Crystal	System	Theory	Remark	Average cation Bader charge in cation layer 7 (counted from the positive polar surface) [e]	Average cation Bader charge in cation layer 8 (counted from the positive polar surface) [e]
slab model of the orthorhombic Pca21 Hf₀.₅Zr₀.₅O₂ (101) surface (free-standing, 8 cation layers)	4 H₂O adsorbed per side and 1 H⁺ moved to the negative side from the positive side for every 37 Å², alternately stacked Hf and Zr planes, polar direction parallel to c	r²SCAN+rVV10	not checked against measurements	2.67	2.67
slab model of the orthorhombic Pca21 ZrO₂ (011) surface (free-standing, 8 cation layers)	polar axis c, with 1 × (O added as a peroxide) on each face per 38 Å² cell, faces named by its polarization as cut	r²SCAN+rVV10	not checked against measurements; the film left that phase as it relaxed, and what it became depends on the search	2.66	2.62